{"compound": "monoclinic AgSbS2", "space_group": "C2/c, monoclinic", "method": "r2SCAN+rVV10", "formation energy [eV per atom]": -0.26, "experiment": "AgSbS2 (phase not stated): formation enthalpy = -103 kJ/mol (298 K, EMF)"}
{"compound": "orthorhombic B2 Nb1 W1", "space_group": "Amm2, orthorhombic", "method": "r2SCAN", "formation energy [eV per atom]": -0.64}
{"compound": "YCo2B6", "space_group": "Immm", "method": "r2SCAN", "formation energy [eV per atom]": -0.45}
{"compound": "tetragonal Mn2 Rh1", "space_group": "I4/mmm, tetragonal", "method": "r2SCAN", "formation energy [eV per atom]": -0.40}